Computed values

monoclinic ZrO2 (P21/c), Sn on Zr's site, charge 0, atom: O with 1 Sn at 2.10 Å and 3 Zr at 2.20 to 2.33 Å, 2.1 Å from the defect; HSE06 ΔSCF on r²SCAN geometries (remark: such values missed their lab check); core-level O 1s binding-energy shift (relative to the same site in the perfect crystal) 0.11 eV; core-level O 1s binding-energy shift (relative to the mean over O's sites in the perfect crystal) 0.36 eV
gaseous SiBr(OMe), name: bromo(methoxo)silicon; binary-encounter-Bethe (BEB) theory on Hartree-Fock orbitals with an ωB97M-V threshold (remark: not checked against measurements); total electron-impact ionization cross section at 10 eV 0.0953 Å²; total electron-impact ionization cross section at 12 eV 0.663 Å²; total electron-impact ionization cross section at 15 eV 2.14 Å²; total electron-impact ionization cross section at 20 eV 4.68 Å²; total electron-impact ionization cross section at 30 eV 8.14 Å²; total electron-impact ionization cross section at 50 eV 10.8 Å²
clean CoSi2(111) surface with Si–Co–Si trilayer termination, surface Si atom (bonded to 3 Co and 3 Si, and to Cl of the adsorbate; 0.1 Å below the adsorbate-free surface's top heavy atom) beside reacted GeCl4 (split into Cl3Ge (on Co and Si) and Cl (on Co and Si)), coverage 0.91 per nm²; r²SCAN ΔSCF on r²SCAN+rVV10 geometries (remark: its lab check passed, but had no case like this; other products may be lower); core-level Si 2p3/2 binding energy (from the Fermi level, calibrated to one measured line) 99.57 eV; core-level Si 2p3/2 binding-energy shift (relative to the substrate's own line) 0.18 eV; initial-state part of the Si 2p3/2 shift (relative to the substrate's own line) 0.27 eV; final-state (screening) part of the Si 2p3/2 shift (relative to the substrate's own line) -0.09 eV
the third transition state in the aqueous cleavage of the Ge-Si bond of Ge(SiH3)(OH)2-SiH3 (a cluster model of SiGe) by HF2⁻, 1 further explicit water, etchant at 1 mol/L, associative path; at this point: 3 H transfers; ωB97M-V/SMD//B3LYP-D4; intrinsic atomic orbital charge on the central Ge 1.35 e; intrinsic atomic orbital charge on the leaving Si -0.06 e
tetragonal SnP, (100) top surface, current in that plane and perpendicular to [010], single crystal with fully diffuse surfaces; r²SCAN + a Boltzmann size-effect model (remark: not checked against measurements; its bulk resistivity comes from a calculation that missed its lab check); square-wire resistivity at 295 K (5 nm wide) 297 μΩ cm; square-wire resistivity at 295 K (10 nm wide) 170 μΩ cm; square-wire resistivity at 295 K (20 nm wide) 107 μΩ cm
isolated neutral Li–Cu diatomic system, lowest electronic state found, spin-unrestricted; scalar-relativistic Hartree-Fock (remark: unlike r2SCAN's); net number of unpaired spins (0.6 Å apart) 2; net number of unpaired spins (0.7 Å apart) 2; net number of unpaired spins (0.8 Å apart) 2
the reaction cyclo[C(CH2CH3)(SiCl2)CHCHCHCH]* → (EtCp)* + SiCl2* on Si-terminated NiSi2(111); harmonic transition-state theory on optB88-vdW//rev-vdW-DF2 (remark: the same calculation in rev-vdW-DF2 missed its lab check on barriers); log10 of the forward rate constant in s⁻¹ (200 °C) -1.3; log10 of the forward rate constant in s⁻¹ (300 °C) 1.3; log10 of the forward rate constant in s⁻¹ (400 °C) 3.1; log10 of the backward rate constant in s⁻¹ (300 °C, per site at unit coverages) -0.6
gaseous Mo(OH)6; PBE0-D3(BJ); shortest Mo-O distance (centre to ligand) 1.862 Å; longest Mo-O distance (centre to ligand) 1.946 Å; intrinsic atomic orbital charge on the central Mo 2.00 e; Bader charge on the central Mo 2.95 e